Calculated properties

HSE06+D3(BJ) gives tetragonal ZnSeO4 (I4_1/a) (+0.75% strain applied along the [100] axis) a calculated smallest direct gap of 4.331 eV and an optical transition energy (median) of 11.34 eV.